First-principles data

Task: estimate the PBEsol result for a symmetric Σ5 [001] tilt grain boundary on the (210) plane of CsCl-type NiAl containing Si in place of Al (segregant areal density 1.36 nm^-2) (remark: not checked against measurements).
Answer: E$_{seg}$ at the most stable site vs. the same site type in bulk NiAl (negative if bound) -0.24 eV